First-principles data

| Formula | Space group | Theory | Bulk modulus [GPa] |
|---|---|---|---|
| rhombohedral Cd1 Cl6 Si1 | R-3 | PBEsol | 33 |